| Formula | Case | Functional | Remark | Et − Ev (+3/+1), 4H-SiC [eV] | Et − Ev (+2/+1), 4H-SiC [eV] | Et − Ev (0/-1), 4H-SiC [eV] |
|---|---|---|---|---|---|---|
| O on C's site with added H near the interface of nitrided SiO2 on the polar faces of 4H-SiC | interface 1, nitrided SiO2 against the Si face ((0001)) of 4H-SiC, 3.3 Å into the 4H-SiC | DFT-r2SCAN | one site in one model; one charge is only metastable; the same calculation in HSE06 missed its lab check | -0.16 | -1.44 | 2.64 |